Br8Cd3Li2 (C2/m) was studied in r2SCAN+rVV10, where its density of states effective mass for electrons equals 0.32 m₀, its effective conduction band density of states (300 K) equals 4.6e+18 per cm³, its splitting between the lowest and second-lowest conduction bands equals 0.66 eV, its hole effective mass mp* equals 1.9 m₀, its density-of-states mass md* for holes equals 5.2 m₀ and its valence-band effective DOS at 300 K equals 2.9e+20 per cm³. Within r2SCAN+rVV10, Sn2GeF8 (C2/m) is found to have a mean Bader charge on tin atoms of 1.67 e, a mean Bader charge on germanium atoms of 2.80 e and a mean Bader charge on fluorine atoms of -0.77 e. Within r²SCAN, Al9Cu2Sr (I4_1/amd) is found to have a R(450 nm) of 74 %, a R(550 nm) of 76 %, a R(633 nm) of 79 % and a R(650 nm) of 80 %. Within r2SCAN+rVV10, C6H16Br4Cu2N2 (P2_1/c) is found to have a hole mass 4° off the c-axis of 4.7 m₀, a b-axis hole effective mass of 20 m₀ and an effective hole mass along a direction tilted 4° from the normal to the b–c plane of 43 m₀. NP2V5 (Pbam) was studied in r²SCAN, where its R(450 nm) equals 57 %, its R(550 nm) equals 59 %, its R(633 nm) equals 60 % and its R(650 nm) equals 60 %. Mo2O3 (R-3c) was studied in r2SCAN+U, where its basal-plane hole effective mass equals 4.0 m₀ and its effective mass of holes in the c direction equals 2.8 m₀. Within r²SCAN, LaO9Rb3Te2 (P6_3/mmc) is found to have a mean Bader charge on rubidium atoms of 0.87 e, a mean Bader charge on lanthanum atoms of 2.24 e, a mean Bader charge on tellurium atoms of 3.35 e and a mean Bader charge on oxygen atoms of -1.28 e. BaKS4Ta (P2_1/m) was studied in r2SCAN+rVV10 shifted to the HSE06 gap, where its refractive index along c* at a wavelength of 589 nm equals 2.21, its refractive index along the b axis at 589 nm equals 2.26 and its refractive index n along [100] at λ = 589 nm equals 2.29. Within r²SCAN, BaK2O5Os (Immm) is found to have a net magnetization of 0.0 μ_B/atom. Within r2SCAN+rVV10, TbBi (Fm-3m) is found to have a CIELAB lightness L* of 70, an a* coordinate in CIELAB color space of 0.00, a CIELAB b* of 0.00 and a C* (CIELAB color) of 0.00. Within r2SCAN+U, Cl5CuKV (C2/c) is found to have a distance to the convex hull of 16 meV per atom and a D_calc of 2.83 g/cm^3. Within r²SCAN, GaPdRh (I4mm) is found to have an optical dielectric constant (real part, 633 nm) of -10 and an imaginary part of the dielectric function at 633 nm of 20. Within r²SCAN, CuRhY (P-6m2) is found to have an Y 4d PDOS at EF (states/eV/Y atom) of 0.35, a Rh 4d PDOS at EF (states/eV/Rh atom) of 0.62 and a Cu 3d PDOS at EF (states/eV/Cu atom) of 0.19. Ga5Pd2Sc5 (Immm) was studied in r²SCAN, where its mean Sc Bader volume equals 12.3 Å3, its mean Pd Bader volume equals 23.5 Å3 and its mean Ga Bader volume equals 22.3 Å3. Within r²SCAN, Ge2SbSr5 (I4/mcm) is found to have a bulk-to-shear modulus ratio of 1.32, a P-wave velocity VP of 4.00 km s⁻¹, a transverse acoustic velocity of 2.46 km s⁻¹, an average sound velocity of 2.71 km s⁻¹, a ΘD of 250 K and a minimum lattice thermal conductivity κ_min of 0.48 W m⁻¹ K⁻¹. FRbSeTl2 (P2_1/m) was studied in r2SCAN+rVV10, where its density of states effective mass for electrons equals 0.75 m₀, its effective conduction band density of states (300 K) equals 1.6e+19 per cm³, its splitting between the lowest and second-lowest conduction bands equals 0.86 eV, its hole effective mass mp* equals 0.50 m₀, its density-of-states mass md* for holes equals 1.4 m₀ and its valence-band effective DOS at 300 K equals 4.4e+19 per cm³.